Q: What does HISS give for PdPt$_5$Ge$_3$ (Amm2, no. 38) (remark: doubtful: the cell and its end members may not have kept one structure)?
A: The mixing energy relative to Pt$_2$Ge and Pd$_2$Ge in the P-62m structure is -25.42 meV per atom.